DFT results

Mn$_{8}$Ir (I4/mmm), fixed IrNi$_{8}$ cell
functional: HSEsol
density of states within about 0.2 eV of the Fermi energy: 0.845 states/eV per atom

VHg (P21/m)
functional: AM05
density of states within about 0.2 eV of the Fermi energy: 1.049 states/eV per atom
average v$_{F}$: 2.697 10⁵ m/s